Simulation summary

Q: What does DFT-r2SCAN give for cubic MnFeNi₆ (Fm3̄m, No. 225) (elements: Fe and Mn)?
A: The minimum Fe/Mn site-exchange energy is -0.03 eV.